First-principles data

| Compound | Case | Theory | Remark | Result |
|---|---|---|---|---|
| clean Ir(111) | reaction WCl5 → WCl4* + Cl* (dissociative adsorption), 1.02 nm² surface cell | rev-vdW-DF2//r2SCAN+rVV10 | r2SCAN+rVV10 missed its lab check on barriers | activation energy from the adsorbed state 0.26 eV; transition state energy with respect to the isolated reactants -2.96 eV; energy barrier of the reverse step 0.35 eV |
| amorphous In2O3 | In atom (bonded to 5 O at 2.05 to 2.22 Å), quenched structure 2, no defects | r2SCAN with semicore states | such values missed their lab check, which had only other elements; a learned potential made the glass | nuclear quadrupole interaction constant C_Q(¹¹⁵In) 372 MHz |
| silicon | C_{i}-F_{i} pair, charge 0, spin 1/2, about Cs symmetry, nucleus: Si with 1 C at 1.85 Å and 3 Si at 2.34 to 2.46 Å, 1.85 Å from the atom with the most spin | DD-PBE0 on HSE06 geometries | sensitive to the k-mesh | Voronoi spin population of the atom 0.014 electrons |
| vdW heterojunction of 1L CdBr2 on 1L InSe with antiparallel AbbA-BaC stacking order | site letters run upward, cations lowercase and anions uppercase, layers constrained to equal in-plane lattice constants | HSE06 on r2SCAN+rVV10 geometries | not checked against measurements | calculated band gap E_g 2.38 eV |
| otherwise H-covered Si(001)-2×1 | reaction Cl* + H* → HCl(g) (recombinative desorption) at the two atoms of one dimer (Si-Cl and Sn-H), 2.36 nm² cell | RPBE//r2SCAN+rVV10 | not checked against measurements | net reaction energy to the desorbed, separated products 1.67 eV; reaction energy, final state = products on the surface before desorption 1.69 eV; desorption energy of the gaseous product -0.02 eV |
| a free-standing (010) film of 6 cation layers cut from monoclinic (P21/c) HfO2 | with 1 HCl taken up on each face per 26 Å² cell | r2SCAN+rVV10 | not checked against measurements | average bond length of surface OH bridging 2 metal atoms 2.12 Å; mean net Bader charge of OH bridging 2 cations at the surface -0.67 e |
| one N atom replacing one O atom in amorphous In-Ga oxide (In:Ga atomic ratio 2:1) | E_F at CBM, vs. ½N2 and ½O2, original O-site coordination: 1 Ga (1.81 Å) + 2 In (2.14, 2.28 Å) | r²SCAN | a learned potential made the glass; not checked against measurements, and a related check on crystals missed; a single hole may be bound too weakly; one site in one model | formation energy in charge state 0 4.38 eV |
| Si–N bond scission by N(CH3)4⁺/OH⁻ in water for the Si(NH2)2(OH)-NHSiH3 cluster model of silicon nitride | 3 additional explicit water molecules, 1 M preassociated etchant, associative pathway | ωB97M-V/SMD//B3LYP-D4 | this method missed its lab check | E_elec(RC) rel. to isolated reactants -75.4 kJ mol⁻¹; E_el(TS1, Si-O formation) − E_el(separated reactants) -11.9 kJ mol⁻¹; E_el(INT1, adduct) − E_el(separated reactants) -65.0 kJ mol⁻¹; E_el(TS2, H transfer) − E_el(separated reactants) -22.7 kJ mol⁻¹; electronic energy of the addition intermediate Int2 relative to the separated-reactant asymptote -35.1 kJ mol⁻¹; electronic energy of the third saddle point (Si-N breaking) relative to the separated-reactant limit -28.0 kJ mol⁻¹ |
| Mn-doped monoclinic Hf0.5Zr0.5O2 (P21/c) with Mn on 6.25% of cation sites and charge-compensating vacancies on 3.12% of O sites | zero pressure, one Hf15Zr15Mn2O62 SQS | HSE06 | - | mean static k value at fixed strain 17.7; smallest principal component of the clamped static dielectric tensor 15.4; intermediate principal static dielectric constant at constant strain 18.5; largest eigenvalue of the static dielectric tensor at fixed strain 19.4 |
| the gas-phase dissociative electron attachment e⁻ + RuF2Cl → RuFCl + F⁻ | - | CCSD(T)//ωB97X-D3(BJ) | not checked against measurements | E_th (thermochemical, 0 K) -0.02 eV |
| a free-standing (100) film of 10 cation layers cut from rutile (P42/mnm) TiO2 | bare | PBEsol on r2SCAN+rVV10 geometries | not checked against measurements | E_surf (mean of both faces) 0.82 J/m²; absolute difference in E_vac between the top and bottom surfaces 0.03 eV |
| the gas-phase dissociative ionization e⁻ + WF3Cl → WF2Cl⁺ + F + 2 e⁻ | - | r2SCAN-D4//ωB97X-D3(BJ) | not checked against measurements; a ground state's spin is unsure | E_th (thermochemical, 0 K) 13.56 eV |